{"formula": "BiAgOSe", "sg": "P4/nmm, tetragonal", "case": "-1.5% isotropic strain within the (110) plane", "xc": "LDA", "remark": "without LO-TO splitting", "highest-frequency Γ mode without LO–TO splitting [1/cm]": 433}
{"formula": "In6N3PAs2", "sg": "P31m, trigonal", "case": "P = 6 GPa", "xc": "PBEsol", "remark": "without LO-TO splitting", "highest-frequency Γ mode without LO–TO splitting [1/cm]": 522}
{"formula": "FeSi-type ruthenium monosilicide", "sg": "P2_13, cubic", "case": "-1% isotropic strain within the (111) plane", "xc": "r²SCAN", "remark": "without LO-TO splitting", "highest-frequency Γ mode without LO–TO splitting [1/cm]": 458}
{"formula": "NiRuNb2", "sg": "P4/mmm, tetragonal", "xc": "r²SCAN", "remark": "without LO-TO splitting", "highest-frequency Γ mode without LO–TO splitting [1/cm]": 256}
{"formula": "NiIrBa2", "sg": "R3m, rhombohedral", "xc": "r2SCAN+D3(BJ)", "remark": "without LO-TO splitting", "highest-frequency Γ mode without LO–TO splitting [1/cm]": 225}
{"formula": "AuLuF6", "sg": "R-3, rhombohedral", "xc": "PBEsol", "remark": "without LO-TO splitting", "highest-frequency Γ mode without LO–TO splitting [1/cm]": 557}
{"formula": "SnZrCa2N4", "sg": "P2/m, monoclinic", "case": "P = 2 GPa", "xc": "HSE06", "remark": "without LO-TO splitting", "highest-frequency Γ mode without LO–TO splitting [1/cm]": 643}
{"formula": "Lu2N", "sg": "R-3m, rhombohedral", "xc": "PET-OMat-S (machine-learned potential)", "remark": "without LO-TO splitting", "highest-frequency Γ mode without LO–TO splitting [1/cm]": 371}
{"formula": "In4PBi3", "sg": "P-43m, cubic", "xc": "PBEsol", "remark": "without LO-TO splitting", "highest-frequency Γ mode without LO–TO splitting [1/cm]": 261}
{"formula": "CaSr4Te5", "sg": "I4/mmm, tetragonal", "xc": "HSE06", "remark": "without LO-TO splitting", "highest-frequency Γ mode without LO–TO splitting [1/cm]": 172}
{"formula": "ScNb2Mg", "sg": "P4/mmm", "xc": "PET-OMat-S (machine-learned potential)", "remark": "without LO-TO splitting", "highest-frequency Γ mode without LO–TO splitting [1/cm]": 316}
{"formula": "Pd3Na2O4", "sg": "Immm, orthorhombic", "case": "+2% [001] uniaxial strain, lateral dimensions fixed", "xc": "PBEsol", "remark": "without LO-TO splitting", "highest-frequency Γ mode without LO–TO splitting [1/cm]": 562}